LAK predicts that B2 C2 La1 (space group P4/mbm) (remark: doubtful: it includes the strain energy of another functional's geometry) has a formation energy per atom of -0.53 eV atom⁻¹.
DFT (LDA) predicts that a sheet of MoWS4 (space group C2/m) (1 layer) (remark: doubtful: it includes the strain energy of another functional's geometry) has a formation energy per atom of -1.01 eV atom⁻¹.
PBE+D3(BJ) predicts that an ultrathin sheet of Bi2 Sb4 Te9 (space group C2/m) (1 monolayer) has a formation energy per atom of -0.07 eV atom⁻¹.
DFT-PBEsol predicts that tetragonal SrZrO3 (remark: doubtful: it includes the strain energy of another functional's geometry) has a formation energy per atom of -3.37 eV atom⁻¹. In the lab, SrZrO3 (Pnma) shows a formation enthalpy of -1767.3 kJ/mol (298 K).
DFT (LDA) predicts that ordered In0.75Ga0.25Se0.75S0.25 (space group Pm) (remark: doubtful: it includes the strain energy of another functional's geometry) has a formation energy per atom of -0.54 eV atom⁻¹.
MACE-MPA-0 (machine-learned potential) gives Al4SiO8 (space group C2/m) a formation energy per atom of -3.08 eV atom⁻¹.
PET-OMat-S (machine-learned potential) gives La3 Sn1 (space group Pm-3m) a formation energy per atom of -0.48 eV atom⁻¹.
DFT-PBEsol predicts that Be3HgS2Se2 (space group R3m) has a formation energy per atom of -0.65 eV atom⁻¹.